First-principles data

| compound | space group | case | method | remark | result |
|---|---|---|---|---|---|
| monoclinic Ba2N2Te | No. 12 | - | hybrid DFT (HSE06) | - | energy of formation -0.98 eV/atom |
| GaAlB2P4 | Amm2 | -3% biaxial strain in the (001) plane | DFT-PBEsol | without LO-TO splitting | top optical phonon 699 cm-1 |
| CaNiCuSi | P63mc | - | DFT-PBEsol | - | density of states within about 0.2 eV of the Fermi level 0.411 states/eV per atom; shear modulus (Hill average) 44.49 GPa; Young's modulus (Hill average) 113.0 GPa; elastic constant C11 210.3 GPa; elastic constant C12 77.02 GPa; elastic constant C13 26.61 GPa |
| monoclinic Mg6Hf2ZrIn3 | No. 12 | at 6 GPa | DFT (LDA) | - | density of states within about 0.4 eV of the Fermi level 0.434 states/eV per atom |
| rhombohedral Cd4HgS4Se | No. 160 | - | LMBJ | - | mean electron mass 0.20 m_e |
| tetragonal Pd2Ag2Zn | No. 139 | - | DFT (r2SCAN) | without LO-TO splitting | top optical phonon 214 cm-1 |
| trigonal Au2CrO2 | No. 164 | +0.5% biaxial strain in the (0001) plane | r2SCAN+rVV10 | - | spin polarisation near the Fermi level 85.44 %; largest spin moment on one atom 2.413 μB; energy relative to the unstrained cell 0.567 meV/atom; mean in-plane stress, positive in tension 1.469 GPa |
| hexagonal LiAuGe2 | No. 187 | - | hybrid DFT (HSE06) | - | calculated band gap 0.28 eV |
| orthorhombic NbAsS | No. 71 | -1.5% uniaxial strain along [001] | DFT-PBEsol | - | volume 16.9 Å³/atom |
| monoclinic Ni2GeO6 | No. 12 | - | PBEsol+DMFT | - | largest lasting moment of a d shell in the paramagnet 0.006 μB; largest instantaneous moment of a d shell 1.189 μB |
| cubic MnZrF6 | Fm-3m | - | hybrid DFT (HSE06) | without LO-TO splitting | top optical phonon 643 cm-1 |
| tetragonal LiCaBN2 | No. 119 | - | PBE0 | - | calculated band gap 4.25 eV |
| cubic Ca2SiGeO6 | No. 225 | - | AM05 | - | static permittivity 30.3 |
| rhombohedral VW4 | No. 166 | - | BLYP | - | density of states within about 0.2 eV of the Fermi level 0.450 states/eV per atom |
| Hg4At3Br5 | Cm | - | PET-MAD-S 1.6+D3(BJ) (machine-learned potential) | - | energy of formation -0.60 eV/atom |
| monoclinic Ti4TaWAl6 | No. 12 | - | DFT (r2SCAN) | - | lattice constant a 7.941 Å; lattice constant b 8.163 Å; lattice constant c 6.206 Å; density 6.257 g/cm³; mean distance to the nearest neighbour 2.771 Å; β of the conventional cell 108.7 ° |